DFT results

Q: What does DFT-PBEsol give for lanthanum substituting for aluminum (LaAl) in zinc-blende AlP (electrically neutral) (remark: from a small supercell, whose images affect the defect strongly)?
A: The La–P distance to the 4 nearest P neighbors is 2.74 Å and the La–P bond-stretching stiffness for each of the 4 P atoms closest to La is 6.9 eV/Å².